| formula | symmetry | method | result | lab value |
|---|---|---|---|---|
| Zr5N4 | I4/m, tetragonal | DFT-r2SCAN | crystal density 7.02 g/cm3; energy above the convex hull of competing phases 5 meV/atom; cohesive energy 7.04 eV/atom; electronic DOS g(E_F) 0.51 per eV per atom | - |
| SbS2 | C2/m, monoclinic | r2SCAN+rVV10 | crystal density 4.30 g/cm3; energy above the convex hull of competing phases 7 meV/atom; cohesive energy 3.24 eV/atom | - |
| La3TlC | Pm-3m, cubic | DFT-r2SCAN | crystal density 7.29 g/cm3; energy above the convex hull of competing phases -1 meV/atom; cohesive energy 4.72 eV/atom; electronic DOS g(E_F) 0.55 per eV per atom | - |
| BaAuIn2Sn | I4mm | r2SCAN+rVV10 | crystal density 8.23 g/cm3; energy above the convex hull of competing phases -26 meV/atom; cohesive energy 3.60 eV/atom; electronic DOS g(E_F) 0.33 per eV per atom | - |
| Ti4Ni2As3 | Amm2 | r2SCAN+rVV10 | crystal density 6.91 g/cm3; energy above the convex hull of competing phases 21 meV/atom; cohesive energy 5.18 eV/atom; electronic DOS g(E_F) 0.57 per eV per atom | - |
| MgCd | Pmma, orthorhombic | DFT-r2SCAN | crystal density 5.47 g/cm3; energy above the convex hull of competing phases -20 meV/atom; cohesive energy 1.50 eV/atom; electronic DOS g(E_F) 0.27 per eV per atom | - |
| matlockite-type barium fluorobromide | P4/nmm, tetragonal | DFT-r2SCAN | crystal density 5.13 g/cm3; energy above the convex hull of competing phases -66 meV/atom; cohesive energy 4.86 eV/atom | density 4.96 g/cm³ (tetragonal) |
| calcium dihydrogen arsenate (CaH4As2O8) | P-1, triclinic | r2SCAN+rVV10 | crystal density 3.37 g/cm3; energy above the convex hull of competing phases 30 meV/atom; cohesive energy 4.29 eV/atom | - |
| Li4Pd3 | I4/mmm, tetragonal | DFT (LDA) | crystal density 6.61 g/cm3; energy above the convex hull of competing phases 32 meV/atom; electronic DOS g(E_F) 0.24 per eV per atom | - |
| Sr6CdZr(BO3)6 | R-3 | DFT-r2SCAN | crystal density 4.45 g/cm3; energy above the convex hull of competing phases 0 meV/atom; cohesive energy 6.30 eV/atom | - |
| TmCuSe2 | P3m1, trigonal | r2SCANh | crystal density 7.21 g/cm3; energy above the convex hull of competing phases -1 meV/atom | TmCuSe2 (trigonal, P-3): density 7.04 g/cm³ (direct density measurement) |
| CoZn2 | I41/amd | DFT-r2SCAN | crystal density 8.28 g/cm3; energy above the convex hull of competing phases 46 meV/atom; cohesive energy 2.58 eV/atom; electronic DOS g(E_F) 0.42 per eV per atom | - |
| Li2Ni2Si | R-3m, rhombohedral | DFT-r2SCAN | crystal density 4.73 g/cm3; energy above the convex hull of competing phases 49 meV/atom; cohesive energy 3.76 eV/atom; electronic DOS g(E_F) 0.38 per eV per atom | - |
| TiTeS | P2_1/m, monoclinic | r2SCAN+D4 | crystal density 4.66 g/cm3; energy above the convex hull of competing phases 27 meV/atom; electronic DOS g(E_F) 0.23 per eV per atom | - |
| Pt3Si2 | I4/mmm, tetragonal | DFT-r2SCAN | crystal density 14.75 g/cm3; energy above the convex hull of competing phases 387 meV/atom; cohesive energy 5.63 eV/atom; electronic DOS g(E_F) 0.28 per eV per atom | - |
| Ti2Se3S3 | Pm, monoclinic | r2SCAN+rVV10 | crystal density 4.35 g/cm3; energy above the convex hull of competing phases 51 meV/atom; cohesive energy 4.44 eV/atom | - |
| Ag2GeSeS2 | Cmc21 | DFT-r2SCAN | crystal density 5.07 g/cm3; energy above the convex hull of competing phases 9 meV/atom; cohesive energy 3.29 eV/atom | - |
| TaCuAl | Amm2, orthorhombic | DFT-r2SCAN | crystal density 10.47 g/cm3; energy above the convex hull of competing phases 36 meV/atom; cohesive energy 5.44 eV/atom; electronic DOS g(E_F) 0.40 per eV per atom | - |
| In2SiTe | I-42d, tetragonal | r2SCAN+rVV10 | crystal density 5.08 g/cm3; energy above the convex hull of competing phases 81 meV/atom; cohesive energy 3.29 eV/atom | - |
| ScGeO | P4/nmm, tetragonal | DFT-r2SCAN | crystal density 4.74 g/cm3; energy above the convex hull of competing phases 126 meV/atom; cohesive energy 5.80 eV/atom; electronic DOS g(E_F) 0.19 per eV per atom | - |
| Mg5ZnN4 | Pmmn, orthorhombic | DFT-r2SCAN | crystal density 3.32 g/cm3; energy above the convex hull of competing phases 98 meV/atom; cohesive energy 3.62 eV/atom | - |
| Mg2ZnTe3 | Cc, monoclinic | r2SCAN+rVV10 | crystal density 4.35 g/cm3; energy above the convex hull of competing phases 14 meV/atom; cohesive energy 2.97 eV/atom | - |
| Ca2MnO4 | I4/mmm | DFT-r2SCAN | crystal density 4.12 g/cm3; energy above the convex hull of competing phases 6 meV/atom; cohesive energy 5.49 eV/atom | density 4.067 g/cm³ (K2NiF4 type, powder, 298 K, from measured lattice constants, X-ray density) |
| Ga2BiP | I-42d, tetragonal | DFT-r2SCAN | crystal density 6.22 g/cm3; energy above the convex hull of competing phases 60 meV/atom; cohesive energy 3.05 eV/atom | - |
| Sr2CuO2Br | R-3m | r2SCAN+U+rVV10 | crystal density 4.42 g/cm3; energy above the convex hull of competing phases 10 meV/atom | - |
| Mn2FeGe | F-43m | DFT-r2SCAN | crystal density 7.68 g/cm3; energy above the convex hull of competing phases 88 meV/atom; cohesive energy 3.80 eV/atom; electronic DOS g(E_F) 0.59 per eV per atom | - |
| Lu2Y | R-3m, rhombohedral | DFT-r2SCAN | crystal density 7.89 g/cm3; energy above the convex hull of competing phases 40 meV/atom; cohesive energy 4.22 eV/atom; electronic DOS g(E_F) 1.03 per eV per atom | - |
| RbBa4Sb3O | I4/mcm, tetragonal | DFT-r2SCAN | crystal density 4.99 g/cm3; energy above the convex hull of competing phases -29 meV/atom; cohesive energy 3.70 eV/atom | - |
| La2ReO5 | I4/m | DFT-r2SCAN | crystal density 7.49 g/cm3; energy above the convex hull of competing phases -48 meV/atom; cohesive energy 6.77 eV/atom | - |
| Mg2Ni3Si Laves phase | - | DFT-r2SCAN | crystal density 5.41 g/cm3; energy above the convex hull of competing phases -35 meV/atom; cohesive energy 4.12 eV/atom; electronic DOS g(E_F) 0.37 per eV per atom | - |
| SrMgIn3 | I-4m2, tetragonal | DFT-r2SCAN | crystal density 5.43 g/cm3; energy above the convex hull of competing phases -17 meV/atom; cohesive energy 2.58 eV/atom; electronic DOS g(E_F) 0.23 per eV per atom | - |
| chalcopyrite magnesium silicon phosphide | - | r2SCAN+rVV10 | crystal density 2.29 g/cm3; energy above the convex hull of competing phases -78 meV/atom; cohesive energy 3.95 eV/atom | density 2.3 g/cm³ (chalcopyrite, 298 K, X-ray) |